1. RhRuZr2 in Amm2, no. 38: HSE06 hybrid DFT enthalpy of formation -0.88 eV atom⁻¹
2. AgAsCaO4 in I-4, no. 82, K replacing Ca, 1 out of 4: vdW-DF-cx (remark: doubtful: it includes the strain energy of another functional's geometry) substitutional energy 3.21 eV